Computed values

1. surface reaction MoO2Cl2_ads → MoOCl2_ads + O_ads on single-crystal Mo(321): harmonic transition-state theory on rev-vdW-DF2 (remark: this method missed its lab check on barriers; it probably has a faster way to split) log10 of the forward rate constant in s⁻¹ at 200 °C 10.3, log10 of the forward rate constant in s⁻¹ at 300 °C 10.8, log10 of the forward rate constant in s⁻¹ at 400 °C 11.2, log10 of the site-normalized backward rate constant in s⁻¹ at unit coverages, 300 °C 7.2, log10 of the reactive sticking coefficient at 300 °C 0.0
2. surface reaction CHCHCHCC_ads → CCHCHCC_ads + H_ads on single-crystal Ru(10-11): harmonic transition-state theory on rev-vdW-DF2 (remark: this method missed its lab check on barriers) log10 of the forward rate constant in s⁻¹ at 200 °C 10.4, log10 of the forward rate constant in s⁻¹ at 300 °C 11.0, log10 of the forward rate constant in s⁻¹ at 400 °C 11.3, log10 of the site-normalized backward rate constant in s⁻¹ at unit coverages, 300 °C 6.9